| Formula | System | Method | Remark | log10 of the uptake rate ratio of W(110) to SiO$_2$ at 150 °C |
|---|---|---|---|---|
| bare tungsten(110) versus amorphous SiO$_2$, OH coverage 4.1 nm⁻² | initial uptake of methoxo(methyl)bis(methylcyclopentadienyl)hafnium after the inhibitor trimethoxy(propyl)silane (100 Pa; a layer with a one-molecule gap in each cell wherever it stays), partial pressure of the precursor: 10 Pa | transition-state theory on r2SCAN+rVV10 (no better than guessing on published processes) | this method missed its lab check on sticking probabilities; first steps on ideal surfaces, not a film's selectivity; one patch of a glass that a learned potential made; the reference surface relaxed to a lower form; the slab has a lower form; this approach missed its lab check on selectivity | 0.1 |